Simulation summary

Q: What does vdW-DF-cx give for MgCu₄In in No. 216?
A: The mean density of states in a window of roughly ±0.2 eV centred on E_F is 0.450 states/eV per atom.

Q: What does DFT-r2SCAN give for V₂Au in No. 12?
A: The mean density of states in a window of roughly ±0.2 eV centred on E_F is 0.941 states/eV per atom, the Voigt–Reuss–Hill shear modulus is 60.49 GPa, the Hill Young's modulus E_H is 163.6 GPa, the ν_H is 0.352, the polycrystalline P-wave velocity is 4.836 km s⁻¹ and the shear sound speed (polycrystalline) is 2.311 km s⁻¹.

Q: What does HSE12s give for PdAuAg2 in P-3m1?
A: The calculated E_g is 0.00 eV.

Task: estimate the DFT-HSE06 result for Li₁₀Zn₄O₉ in No. 137 (+0.5% biaxial strain in the (001) plane).
Answer: calculated E_g 4.12 eV